Computed values

Task: estimate the r²SCAN result for Mn on the Si site (MnSi) in zircon (ZrSiO4) (remark: this charge state isn't settled).
Answer: Bader charge of the Mn atom in charge state +3 2.09 e

Q: What does RPBE//r2SCAN+rVV10 give for GaN(10-10):NH2,H (one NH2 per top Ga, one H per top N) with 1.0 NH2 nm⁻² → Br (surface unit cell of 0.99 nm²)?
A: The change in the vacuum level from the unmodified surface, with potentials aligned deep in the slab is 0.42 eV.

Task: estimate the r²SCAN result for a freestanding 0.41 nm (11-20) film of trigonal Cu2Al3 (space group P-3m1) (conduction along [1-100] at 300 K, 2 atomic planes thick) (remark: not checked against measurements).
Answer: conductance per unit width in the ballistic limit (Fermi energy shifted by -0.2 eV) 4.11 G₀/nm, conductance per unit width in the ballistic limit (Fermi energy shifted by -0.1 eV) 4.05 G₀/nm, conductance per unit width in the ballistic limit (Fermi energy shifted by +0.1 eV) 4.01 G₀/nm and conductance per unit width in the ballistic limit (Fermi energy shifted by +0.2 eV) 3.94 G₀/nm

Q: What does r2SCAN+rVV10 give for a top Sc atom (originally bonded to 6 F) carrying 1 CO on hexacoordinate site on the (100) face of ScF3 (surface unit cell of 1.62 nm²) (remark: a state may be metastable)?
A: The atoms-in-molecules (AIM) Bader charge of Sc is 2.27 e, the total Bader charge of the ligands is 0.05 e, the outward shift of the Sc atom is -0.29 angstrom, the shortest Sc-surface bond distance, d_min is 2.03 angstrom and the number of surface bonds retained by the Sc atom is 6.

Task: estimate the r2SCAN+rVV10 result for polar Pca2₁ Hf0.5Zr0.5O2 with cation-site fractions of 9.38% Sc and 9.38% V (fully relaxed (zero stress), one Hf13Zr13Sc3V3O64 SQS realization, single ferroelectric domain, Voigt axes 1 ∥ long lattice vector and 3 ∥ P counted from fluorite) (remark: not checked against measurements).
Answer: stiffness coefficient C44 74 GPa, stiffness coefficient C55 30 GPa and stiffness coefficient C66 70 GPa

Q: What does r2SCAN on HSE06 geometries give for the Cl–H complex (Cl_{O}–H_{i}) in baddeleyite (zirconium(IV) oxide) (charge +1, spin 1/2, on the O site with 3 Zr at a mean 2.09 Å, about C1 symmetry, nucleus: O with 4 Zr at 2.15 to 2.25 Å, 2.17 Å from the atom with the most spin) (remark: this charge is never the stable one)?
A: The electric quadrupole interaction constant eQV_zz/h of O-17 is -1.11 MHz and the integrated spin magnetization in the atom's Voronoi volume is 0.035 electrons.

Task: estimate the HSE06 (relaxed in HSE06) + transition-state theory with r2SCAN prefactors result for O_i in amorphous InGaZnO4 with a low mass density of 5.53 g/cm³ (averaged over sites) (remark: a learned potential made the glass; not checked against measurements; it may sooner change its charge at some sites; a lower hop is often missed).
Answer: log10 of the excess O²⁻ hopping rate in s⁻¹ over the lowest barrier, charge state -2, at 100 °C -0.7, log10 of the excess O²⁻ hopping rate in s⁻¹ over the lowest barrier, charge state -2, at 250 °C 3.2 and log10 of the excess O²⁻ hopping rate in s⁻¹ over the lowest barrier, charge state -2, at 400 °C 5.3

Task: estimate the DD-PBE0 on HSE06 geometries result for the La–Y complex (LaHf–YHf) in monoclinic hafnium(IV) oxide (space group P21/c) (charge -1, spin 1/2, about C1 symmetry, nucleus: O with 1 O at 2.13 Å, 3 Hf at 2.20 to 2.21 Å and 1 Y at 2.46 Å, 2.13 Å from the atom with the most spin) (remark: this charge is never the stable one).
Answer: isotropic part of the ¹⁷O hyperfine tensor -66.0 MHz, anisotropic ¹⁷O hyperfine coupling constant b (A∥ = a + 2b) -63.0 MHz, electric quadrupole interaction constant eQV_zz/h of O-17 -5.92 MHz and integrated spin magnetization in the atom's Voronoi volume 0.384 electrons

Q: What does r2SCAN+rVV10 give for a C atom (in C12H14Y; bonded to 3 H and C; one of 2 alike) of the adsorbed product of the step O-H* + Y(MeCp)3 → O-Y(MeCp)2* + MeCpH on OH-terminated α-cristobalite SiO2(101) bearing 4.9 single Si–OH groups per square nanometer (θ = 0.61 nm⁻²) (remark: the product may have lower forms)?
A: The internuclear distance of the carbon-hydrogen bond is 1.09 angstrom, the d(C–C) is 1.50 angstrom and the vertical position with respect to the top non-H surface atom prior to adsorption is 2.0 angstrom.

Task: estimate the PBEsol ΔSCF on r2SCAN+rVV10 geometries result for a surface Al atom (bonded to F and 4 O, and to As of the adsorbate; 1.8 Å below the adsorbate-free surface's top heavy atom) beside intact adsorbed AsH3 on amorphous Al2O3 with 7.2 F per nm² (coverage 0.90 per nm²) (remark: its lab check passed, but had no case like this; one small patch, and a learned potential made the glass; the surface is metastable, as it has a lower form; its calibration, in a metal, may not carry over).
Answer: Al 2p3/2 BE (vs. E_vac of the adsorbate-free surface, one-point calibration to experiment) 81.41 eV

Task: estimate the harmonic transition-state theory on optB88-vdW//rev-vdW-DF2 result for the reaction Ru(PhEt)(chd)* → Ru(cyclo[CH2CHCHCHCHCH])(PhEt)* + H* on Ru(10-15) precovered with 5.9 NH per nm² (1.69 nm² cell, PhEt: ethylbenzene, chd: 1,3-cyclohexadiene) (remark: the same calculation in rev-vdW-DF2 missed its lab check on clean surfaces' barriers; the barrier may be far too high, as the path may not begin at the reactant's lowest pose; the layer rearranges into a higher form than its reference, and a lower one may exist; the search may have missed a lower arrangement of the layer; the barrier may be too low, as DFT didn't follow the whole path; may be too fast, as any rise to the separated fragments isn't counted).
Answer: log10 of the probability of reaction per impinging gas molecule at 300 °C, provided the layer does not block it 0.0

Q: What does ωB97M-V/C-PCM//B3LYP-D4 give for the aqueous cleavage of the Si-C bond of Si(OH)2-CH2 in the ring Si(OH)2CH2(SiH2CH2)2 (a cluster model of SiC or SiCO) by HF (3 further explicit waters, etchant at 1 mol/L, an alternative to the lowest path found, dissociative path) (remark: this method missed its lab check)?
A: The Gibbs energy of activation at 25 °C taken as the largest increase from the reactants or any preceding minimum is 187.6 kJ mol⁻¹.